{"compound": "SiMe3(NHSiMe3) adsorbed on bare θ-TaN(0001), ending in Ta", "system": "intact molecule, surface coverage 1.12 nm^-2", "method": "rev-vdW-DF2", "remark": "the same calculation in r2SCAN+rVV10 missed its lab check; the surface is metastable, as it has a lower form; at best metastable, as a reacted form is lower in r2SCAN+rVV10", "adsorption energy, defined as E(adsorbate/surface) − E(surface) − E(free adsorbate) [eV]": -0.68}